First-principles data

Q: What does ωB97M-V//PBE0-D3(BJ) give for the gas-phase reaction ZrCl3(SH) → ZrCl3 + SH (remark: not checked against measurements)?
A: The bond dissociation enthalpy at 298 K is 356.2 kJ/mol, the Gibbs energy of reaction at 298 K and 1 bar is 316 kJ/mol, the Gibbs energy of reaction at 500 K and 1 bar is 287 kJ/mol and the Gibbs energy of reaction at 700 K and 1 bar is 260 kJ/mol.

Q: What does RPBE//rev-vdW-DF2 give for Al3 Ti1(103) (I4/mmm) (outer planes as cut: Al/Al/Al/Ti at depths of 0.0/0.6/1.1/1.7 Å, axes: 3.8 × 3.8 × 8.6 Å) (remark: not checked against measurements)?
A: The surface energy (at mid-range chemical potentials) is 1.46 J/m².

Task: estimate the rev-vdW-DF2 result for the CCHCHCHO + O → CCHCHCO + OH reaction with all species adsorbed on Ru(10-11).
Answer: C-H distance in the transition state (breaking bond) 1.46 Å, H-O distance in the transition state (forming bond) 1.31 Å, magnitude of the transition state's imaginary frequency (rigid slab) 1621 cm-1, net Bader charge on the adsorbate in the transition state -1.83 e and zero-point correction to the forward barrier -0.16 eV

Q: What does r2SCAN+rVV10 give for bis(diethylamino)silane adsorbed on a full inhibitor layer of (dimethylamino)trimethylsilane (bound by SiMe3(NMe2) → SiC5H14N* + ½ H2; 2.0 per nm²), less one molecule per cell, on clean (110) facet of Mo (1.54 nm² supercell)?
A: The shortest distance from the molecule's H to the surface's Mo is 1.82 Å, the shortest distance from the molecule's Si to the surface's Mo is 2.53 Å, the height of the precursor's Si above the undisturbed layer's top heavy atom is -2.8 Å and the net Bader charge of the adsorbed molecule is -0.75 e.

Q: What does r²SCAN give for a Zn atom (bonded to 4 O; 3.60 Å from the defect) at an O vacancy holding two H (charge 0; as two H on metals; the missing O was bonded to 2 In and 1 Zn; nearest metals In at 2.0 Å, Zn at 2.1 Å, In at 2.1 Å, Zn at 3.6 Å and Zn at 3.6 Å) in amorphous InGaZnO4 of low density (5.53 g/cm³) (remark: such values missed their lab check; a learned potential made the glass)?
A: The quadrupole coupling C_Q of ⁶⁷Zn is -20.5 MHz and the field-gradient asymmetry η is 0.47.

Q: What does PBEsol + Boltzmann transport with a constant mean free path give for B6 Os8 Y3 (Fmmm) (structure optimized with r2SCAN, axes chosen so that c > b > a) (remark: not checked against measurements)?
A: The transverse orbital magnetoresistance Δρ/ρ (averaged over three axes, with field times mean free path at 100 T nm) is 4.0 %, the transverse orbital magnetoresistance Δρ/ρ (averaged over three axes, with field times mean free path at 1000 T nm) is 86 %, the longitudinal orbital magnetoresistance Δρ/ρ (averaged over three axes, with field times mean free path at 100 T nm) is 1.9 % and the longitudinal orbital magnetoresistance Δρ/ρ (averaged over three axes, with field times mean free path at 1000 T nm) is 29 %.

Q: What does PBEsol give for (Si, Ti) co-doped monoclinic ZrO2 (P21/c) with 6.25% Si and 6.25% Ti on the cation sites (relaxed lattice parameters and positions (zero stress), one Zr28Si2Ti2O64 SQS, no configurational averaging) (remark: not checked against measurements; the monoclinic phase is strongly distorted)?
A: The shortest edge of the pseudocubic cell is 5.093 Å, the middle edge of the pseudocubic cell is 5.112 Å and the longest edge of the pseudocubic cell is 5.323 Å.

Task: estimate the HSE06 result for V_O with added F near the a-Al2O3/a-InGaZnO4 interface (0.4 Å into the a-Al2O3 from interface 2) (remark: one site in one model; includes a wider rearrangement of the stack; an unsure charge correction; a lower structure may be missing; not checked against measurements).
Answer: binding energy (positive if bound) relative to a free F atom (Fermi level at the VBM of amorphous InGaZnO4) 2.27 eV, binding energy (positive if bound) relative to a free F atom (Fermi level at mid-gap of amorphous InGaZnO4) 3.58 eV and binding energy (positive if bound) relative to a free F atom (Fermi level at the CBM of amorphous InGaZnO4) 4.89 eV

Q: What does transition-state theory on r2SCAN+rVV10 give for the reaction [C2H3O2]* + Hf(OiPr)4 → OiPr* + [C2H3O2]Hf(OiPr)3 (Hf(OiPr)4 = tetraisopropoxohafnium) at a full inhibitor layer of acetic acid (bound by AcOH + NH2* → C2H3O2* + NH3; 4.3 per nm²), less one molecule per cell, on NH2/NH-terminated amorphous Si3N4 (4.3 NH2/nm², 4.3 NH/nm²) (in-plane cell area 1.16 nm², pressure of the gas 10 Pa) (remark: not checked against measurements; crowded by its periodic images; from a constrained structure, not a true saddle; its edge-sharing tetrahedra may be unusually reactive; one patch of a glass that a learned potential made; the slab has a lower form; with estimated vibrations)?
A: The log10 of the prefactor of the reaction from the adsorbed state in s⁻¹ (250 °C) is 13.1 and the log10 of the rate constant of the reaction from the adsorbed state in s⁻¹ (250 °C) is -6.6.

Q: What does r2SCAN ΔSCF on r2SCAN+rVV10 geometries give for a surface Ir atom (bonded to H and 9 Ir, and to Se of the adsorbate; 0.1 Å above the adsorbate-free surface's top heavy atom) beside reacted H2Se (split into Se (on Ir) and 2 × H (on Ir)) on uncovered (111) face of iridium (surface coverage 0.98 nm⁻²) (remark: its lab check passed, but had no case like this; other products may be lower)?
A: The core-level Ir 4f7/2 binding energy (from the Fermi level, calibrated to one measured line) is 60.55 eV, the core-level Ir 4f7/2 binding-energy shift (relative to the substrate's own line) is -0.26 eV, the initial-state part of the Ir 4f7/2 shift (relative to the substrate's own line) is -0.33 eV and the final-state (screening) part of the Ir 4f7/2 shift (relative to the substrate's own line) is 0.07 eV.

Q: What does PBEsol give for a single Rh adatom at an A-type step on Rh(111) with In in every other edge site (remark: the same calculation in r2SCAN+rVV10 missed its lab check on metal adatoms; the added element's arrangement is assumed)?
A: The adsorption energy at the step's foot, from the free atom (negative if bound) is -6.179 eV.

Task: estimate the r2SCAN-D4/SMD//B3LYP-D4 with no outer waters result for the binding of C2H7NO to [In(H2O)6]³⁺ in water to give [In(C2H7NO)(H2O)4]³⁺ and 2 H2O (ligand, in any protonation state: ethanolamine) (remark: the same calculation in ωB97M-V/SMD missed its lab check; the method's mean absolute error on like measurements is 8.8 log units).
Answer: log10 of the binding constant at 25 °C 8.6

Task: estimate the rev-vdW-DF2//r2SCAN+rVV10 result for the reaction [C2H3O2]* + Ru(C6H6)(chd) → [C2H3O2]Ru(C6H6)* + chd (Ru(C6H6)(chd) = (benzene)(1,3-cyclohexadiene)ruthenium) at a full inhibitor layer of acetic acid (bound by AcOH + OH* → C2H3O2* + H2O; 3.4 per nm²) on non-crystalline SiO2 with 4.1 surface OH groups per square nanometer (1.45 nm² supercell) (remark: not checked against measurements; one patch of a glass that a learned potential made; the slab has a lower form).
Answer: reaction energy (from the separated reactants to the separated products) 2.52 eV

Task: estimate the r2SCAN+rVV10 result for one N2 molecule in amorphous Si36O75H6 cell representing SiO2 with one OH per six silicon atoms (transition structure at the bottleneck site of one cell, centred 2.06 Å from the nearest atom of the original gas-free glass, encircled by 7 Si and 7 O ring atoms, nearest contact nitrogen to hydrogen at 2.26 Å) (remark: the glass is a bond-switching model).
Answer: Bader charge of the molecule -0.04 e, bond length in the molecule 1.114 Å, largest displacement of an atom of the glass 0.48 Å and strain energy of the glass 0.50 eV

Task: estimate the r2SCAN (VASP) result for Hf_Si at the (111) CTB in Si (Fd-3m) (q = 0).
Answer: relaxation volume (far from the fault) 14.6 Å³

Q: What does HSE06-D3(BJ)//r2SCAN+rVV10 give for the reaction CH3(g) + H* → CH4(g) (abstraction by a radical) at a surface N adatom on H-covered GaN(0001)-2×2 with N adatoms (1.05 nm² cell) (remark: r2SCAN+rVV10 missed its lab check on barriers; a higher saddle may lie on the way; the barrier may be largely the molecule's release from another site)?
A: The transition-state energy (relative to the separated reactants) is 0.38 eV and the reverse barrier (from the adsorbed products) is 0.28 eV.

Q: What does HSE06 give for Pd on Mg's site in MgO (Fm-3m) (in its lowest form at each charge) (remark: the supercell may bias an open shell's anisotropy; not checked against measurements)?
A: The transition level above the valence band top at a hydrostatic volume change of -1.5% (+1/0) is 2.270 eV, the transition level above the valence band top at a hydrostatic volume change of +1.5% (+1/0) is 2.206 eV, the transition level above the valence band top at -2% biaxial strain in the (001) plane in the most favourable orientation (+1/0) is 2.382 eV, the transition level above the valence band top at +2% biaxial strain in the (001) plane in the most favourable orientation (+1/0) is 2.225 eV, the transition level above the valence band top at -1% strain under uniaxial stress along [110] in the most favourable orientation (+1/0) is 2.249 eV and the transition level above the valence band top at +1% strain under uniaxial stress along [110] in the most favourable orientation (+1/0) is 2.194 eV.

Q: What does PBE0-D3(BJ)//ωB97X-D3(BJ) give for the gas-phase dissociative electron attachment e⁻ + Zr(GeH3)Cl3 → ZrCl3 + GeH3⁻ (remark: not checked against measurements)?
A: The thermochemical threshold energy at 0 K is 0.74 eV.

Task: estimate the PBEsol result for polar orthorhombic (Pca21) ZrO2 with Gd on 6.25% of the cation sites, Ga on 6.25% of the cation sites and compensating vacancies on 3.12% of the O sites (stress-free, one quasi-random Zr28Gd2Ga2O62 cell, single domain, axis 1 the long one and 3 along the polarization as counted from fluorite) (remark: not checked against measurements; functionals disagree widely).
Answer: piezoelectric constant e33 -0.99 C/m²

Task: estimate the CCSD(T)//ωB97X-D3(BJ) result for gas-phase abstraction from MoO2F2 by SiH3 to form MoO2F and SiH3F (remark: the same calculation in ωB97M-V missed its lab check on activation energies; a far lower saddle may exist; its basis overbinds saddles with such heavy atoms, so the barrier is probably too low).
Answer: activation enthalpy at 298 K (from separated reactants, doublet path) -9.0 kJ/mol

Q: What does scalar-relativistic CCSD(T) give for the oxygen–phosphorus neutral-atom pair in isolation (lowest-energy state found, zero impact parameter, as a function of c.m. collision energy) (remark: not checked against measurements)?
A: The distance of closest approach (at 1 eV) is 1.145 Å, the distance of closest approach (at 3 eV) is 1.115 Å, the distance of closest approach (at 10 eV) is 1.039 Å, the distance of closest approach (at 30 eV) is 0.919 Å, the distance of closest approach (at 100 eV) is 0.738 Å and the distance of closest approach (at 300 eV) is 0.513 Å.

Q: What does ωB97X-D3(BJ) give for the product complex of the gas-phase reaction Si(OCH3)3(CH2CH2CH3) + Si(OH)(NH2)3 → Si(NH2)3(OSi(OCH3)2(CH2CH2CH3)) + CH3OH (singlet; second reactant: a molecular model of a silanol on nitride; surface modeled: silicon nitride)?
A: The H-O distance (bond that the reaction forms) is 0.98 Å and the H-O Mayer bond order (bond that the reaction forms) is 0.91.

Q: What does LDA give for Hf0.5Zr0.5O2 (polar orthorhombic Pca2₁) doped with Ba on 3.12% of the cation sublattice and charge-balanced by vacancies on 1.56% of O sites ((111)-oriented film, ε = -2% (biaxial), one Zr16Hf15BaO63 special quasirandom structure, monodomain, x1 along the long cell axis, x3 along P referenced to fluorite) (remark: not checked against measurements)?
A: The elastic constant C44 is 91 GPa, the elastic constant C55 is 99 GPa and the elastic constant C66 is 129 GPa.

Task: estimate the PBEsol result for Mg_4 cluster on the bare TiN(111) surface with Ti as the outermost layer (lowest-lying isomer found, unreacted with the support) (remark: the same calculation in r2SCAN+rVV10 missed its lab check; the slab's magnetism may be an artefact).
Answer: energy per atom relative to the bulk metal -0.49 eV, binding energy per atom against free atoms (positive if bound) 2.21 eV and energy to split into adsorbed clusters of 2 and 2 atoms 0.30 eV